dissociative electron attachment to gas-phase IrHF3 yielding H⁻ and IrF3 by PBE0-D3(BJ)//ωB97X-D3(BJ) (remark: not checked against measurements) → reaction threshold energy from thermochemistry at 0 K 1.86 eV
gas-phase reaction Si(CH3)3(N(CH3)2) + SiF(OH)(OSiH3)2 → Si(CH3)3(OSiF(OSiH3)2) + HN(CH3)2, second reactant: a molecular model of a silanol beside a fluoride; surface modeled: silica by transition-state theory with Eckart tunneling on PBE0-D3(BJ)//ωB97X-D3(BJ) (remark: not checked against measurements) → log10(k∞/cm³ molecule⁻¹ s⁻¹) at 100 °C -20.7, log10(k∞/cm³ molecule⁻¹ s⁻¹) at 200 °C -20.1, log10(k∞/cm³ molecule⁻¹ s⁻¹) at 300 °C -19.7, log10(k∞/cm³ molecule⁻¹ s⁻¹) at 400 °C -19.4
a-Si3N4 with an areal density of 4.3 per nm² for NH2 and 4.3 per nm² for NH, reaction [C2H2O2]H* + RuO4 → [C2H2O2]ORuO2(OH)* at a full inhibitor layer of acetic acid (bound by AcOH + NH2* → C2H3O2* + NH3; 4.3 per nm²), 1.16 nm² periodic slab model by rev-vdW-DF2//r²SCAN+rVV10 (remark: not checked against measurements; its edge-sharing tetrahedra may be unusually reactive; one patch of a glass that a learned potential made; the slab has a lower form) → ΔE_rxn (separated reactants → adsorbed products) -0.84 eV
gaseous TaI5, 10 Pa in 100 Pa of N2 by ωB97M-V//PBE0-D3(BJ) (remark: not checked against measurements) → log10 of the fraction of formula units in monomeric form at equilibrium at 100 °C 0.0, log10 of the fraction of formula units in monomeric form at equilibrium at 200 °C 0.0, log10 of the fraction of formula units in monomeric form at equilibrium at 300 °C 0.0, log10 of the fraction of formula units in monomeric form at equilibrium at 400 °C 0.0
H-passivated Si(100)-2×1 with each dimer atom bonded to one H, reaction Mo(NMe2)4 → Mo(NMe2)3* + NMe2* (opening one of the surface's Si-Si bonds; Mo(NMe2)4 = tetrakis(dimethylamido)molybdenum), 1.18 nm² periodic slab model by rev-vdW-DF2//r²SCAN+rVV10 (remark: r2SCAN+rVV10 missed its lab check on barriers; a higher saddle may lie on the way; a structure isn't fully relaxed; an electron probably moves on adsorption; an unconfirmed saddle) → ETS − EIS, with the adsorbed state as initial state (IS) 1.03 eV
Si0.75Ge0.25(001)-2×1 with Cl surface coverage, in-plane lattice constant fixed to that of Si (ε = −1.0%), reaction GeH4(g) + Cl* → H* + GeH3Cl(g) (exchange with a surface group; the two bonds swap partners) at a surface Si atom, 2.36 nm² simulation cell by HSE06-D3(BJ)//r²SCAN+rVV10 (remark: not checked against measurements; one random arrangement of the alloy) → surface reaction barrier from the adsorbed reactant, E_act 1.53 eV, ETS − E(separated reactants) 1.37 eV, reverse barrier from the adsorbed products 1.24 eV, energetic span of the reaction path, desorption included (largest rise from any state to a later one) 1.53 eV
Gd-doped wurtzite GaN with Gd on 16.7% of cation sites, (0001) thin film under -3% biaxial strain, one quasirandom Ga40Gd8N48 supercell by GGA-PBEsol (remark: not checked against measurements) → √(C33^D/ρ) 6.89 km/s
4H-silicon carbide, B_C defect, 4H polytype, charge 0, spin 1/2, on the quasi-cubic site of C, about C1 symmetry, nucleus: C with 4 Si at 1.87 to 1.89 Å, 3.07 Å from the atom with the most spin by r²SCAN on HSE06 geometries (remark: in a test radical the isotropic part was over 25% off the all-electron value) → isotropic HFCC for ¹³C 4.81 MHz, ¹³C anisotropic hyperfine parameter b (A∥ = a + 2b) 2.95 MHz
amorphous HfO2 with 6.7 OH/nm², reaction O-H* + Ru(tmm)(CO)3 → O-Ru(CO)3(tmm·H)* (Ru(tmm)(CO)3 = tricarbonyl(trimethylenemethane)ruthenium) at a full inhibitor layer of butanethiol (bound by BuSH + OH* → C4H9S* + H2O; 3.3 per nm²), 1.19 nm² periodic slab model by optB88-vdW//r²SCAN+rVV10 (remark: not checked against measurements; from a constrained structure, not a true saddle; one patch of a glass that a learned potential made; the true top may be higher) → energy of the transition state with respect to the separated reactants 1.67 eV, ETS − EIS, with the adsorbed state as initial state (IS) 2.51 eV, shift of the transition-state energy by the inhibitor, inhibited less uninhibited surface, each at its best site 1.42 eV
gas-phase reaction Hf(CH3O)3Cp + Si(NH2)4 → Hf(CH3O)2(NH2)Cp + Si(NH2)3(OCH3), second reactant: a molecular model of an amino group; surface modeled: silicon nitride by r²SCAN-D4//ωB97X-D3(BJ) (remark: not checked against measurements; another of the model's groups binds in the highest saddle, which may lie too low) → relative enthalpy ΔH of the singlet TS in step 1 of 2 at 298 K (separated reactants as zero) -48.7 kJ/mol
gas-phase reaction C6H5NH2 + Si(NH2)(OSiH3)3 → NH3 + Si(OSiH3)3(NHC6H5), second reactant: a molecular model of an amino group on oxide; surface modeled: silicon oxynitride by transition-state theory with Eckart tunneling on ωB97M-V//ωB97X-D3(BJ) (remark: not checked against measurements) → log10(k∞/cm³ molecule⁻¹ s⁻¹) at 100 °C -33.4, log10(k∞/cm³ molecule⁻¹ s⁻¹) at 200 °C -30.2, log10(k∞/cm³ molecule⁻¹ s⁻¹) at 300 °C -28.1, log10(k∞/cm³ molecule⁻¹ s⁻¹) at 400 °C -26.6
Rh (rhodium) (#225), Li replacing Rh at the coherent twin interface with (111) twin plane by PBEsol on r²SCAN geometries (remark: not checked against measurements) → E_seg at the site nearest the fault plane, negative for binding -0.135 eV
cluster of 3 Mg atoms on Cu(111), unreacted with the surface by GGA-PBEsol (remark: the same calculation in r2SCAN+rVV10 missed its lab check; the program warned about an electronic state) → energy of the heaped or upright form less the flat-lying form 2.91 eV
dissociation of cyclo[CH(SiI3)CHCHCHCH]* into cyclo[CH(SiI2)CHCHCHCH]* and I* on the Si-terminated PtSi(011) surface (axes b < a < c) by harmonic transition-state theory on RPBE//rev-vdW-DF2 → base-10 logarithm of the forward reaction rate constant in s⁻¹ at 200 °C 4.5, base-10 logarithm of the forward reaction rate constant in s⁻¹ at 300 °C 6.0, base-10 logarithm of the forward reaction rate constant in s⁻¹ at 400 °C 7.0, log10(k_rev/s⁻¹) at 300 °C, per site at unit coverages -0.3, log₁₀ of the surface reaction probability per collision from the gas phase at 300 °C -7.4
α-cristobalite SiO2(101) surface with 4.9 single silanol groups per nm², Hf atom (in HfI3; bonded to 3 I, and to 2 O of the surface) of the adsorbed product of the step O-H* + HfI4 → O-HfI3* + HI, θ = 0.61 nm⁻² by PBEsol ΔSCF on r²SCAN+rVV10 geometries (remark: not checked against measurements; the product may have lower forms; less sure for a transition metal in a compound) → ΔEB(Hf 4f7/2) relative to Hf bound to 4 I in HfI4(g) -0.49 eV
sinoite (disilicon dinitride oxide), Va_O defect, charge -1, spin 1/2, about C1 symmetry, nucleus: N with 3 Si at 1.72 to 1.79 Å, 1.79 Å from the atom with the most spin by HSE → ¹⁴N isotropic hyperfine coupling constant 17.8 MHz, b(¹⁴N) in A∥ = a + 2b 0.65 MHz, CQ(¹⁴N) -2.26 MHz, asymmetry parameter η 0.24, N↑ − N↓ in the atom's Voronoi cell 0.028 electrons, atomic s spin population ρs (PAW sphere) 0.005 electrons